DFT results

cubic aluminum in Fm-3m, cubic, Si substituting for Al at the (111) coherent twin boundary / r2SCAN (VASP) (remark: not checked against measurements) / segregation energy at the site closest to the fault plane (negative = bound) -0.047 eV
cubic AlIr in Pm-3m, cubic, Zr_Ir at the (110) APB, R = 1/2[1-11], after in-plane sliding away from the ideal structure / PBEsol on r2SCAN geometries (remark: not checked against measurements; this method finds another magnetic state) / segregation energy at the site closest to the fault plane (negative = bound) -1.596 eV